{"formula": "diamond cubic Si", "sg": "Fd-3m", "case": "Pt on Si's site next to Sn on Si's site, charge +1, spin 1/2, about Cs symmetry, nucleus: Sn with 3 Si at 2.55 to 2.56 Å and 1 Pt at 2.59 Å, part of the defect, 3.92 Å from the atom with the most spin", "xc": "DD-PBE0 on HSE06 geometries", "remark": "the isotropic part lacks core polarization", "isotropic ¹¹⁹Sn hyperfine coupling constant A_iso [MHz]": 83.1, "¹¹⁹Sn dipolar hyperfine coupling T (A∥ = a_iso + 2T) [MHz]": -7.06}
{"formula": "rutile SnO2", "case": "N-In pair (N_O–In_Sn), charge +3, spin 1/2, about C1 symmetry, nucleus: Sn with 6 O at 2.02 to 2.24 Å, 3.1 Å from the atom with the most spin", "xc": "hybrid DFT (HSE06)", "remark": "the isotropic part lacks core polarization", "isotropic ¹¹⁹Sn hyperfine coupling constant A_iso [MHz]": -191, "¹¹⁹Sn dipolar hyperfine coupling T (A∥ = a_iso + 2T) [MHz]": -12.1}
{"formula": "GaN", "case": "Sn-Cd pair (Sn_Ga–Cd_Ga), charge +1, spin 1/2, about Cs symmetry, nucleus: Sn with 4 N at 2.02 to 2.05 Å, part of the defect, 5.2 Å from the atom with the most spin", "xc": "DD-PBE0 on HSE06 geometries", "remark": "the isotropic part lacks core polarization", "isotropic ¹¹⁹Sn hyperfine coupling constant A_iso [MHz]": 35.8, "¹¹⁹Sn dipolar hyperfine coupling T (A∥ = a_iso + 2T) [MHz]": -3.89}
{"formula": "α-quartz SiO2", "sg": "P3221", "case": "Sn-S pair (Sn_Si–S_O), charge +3, spin 1/2, about C1 symmetry, nucleus: Sn with 3 O at 1.91 to 2.24 Å and 1 Si at 2.62 Å, part of the defect, 3.54 Å from the atom with the most spin", "xc": "r2SCAN on HSE06 geometries", "remark": "the isotropic part lacks core polarization", "isotropic ¹¹⁹Sn hyperfine coupling constant A_iso [MHz]": 2.36, "¹¹⁹Sn dipolar hyperfine coupling T (A∥ = a_iso + 2T) [MHz]": -2.09}